Computed values

Calculations on the reaction CHNH2* → NH2* + CH* on Si-terminated HfSi(210) (axes b < c < a) with r²SCAN+rVV10//rev-vdW-DF2 (remark: not checked against measurements) yield a ΔE_rxn (species adsorbed separately) of -0.32 eV.